Simulation summary

Q: What does PW91 give for Al1 Cu1 in R-3m, No. 166 (-1.2% uniaxial strain along [0001])?
A: The mean density of states in a window of roughly ±0.2 eV centred on EF is 0.308 states/eV per atom, the Fermi-surface average of vF is 9.896 10⁵ m/s, the elastic strain energy is 1.366 meV atom⁻¹ and the uniaxial stress (tension positive) is -2.784 GPa.

Q: What does MACE-MPA-0 (machine-learned potential) give for Cd4 S1 Se1 Te2 in C2/m, No. 12?
A: The V/N is 25.5 Å³/atom.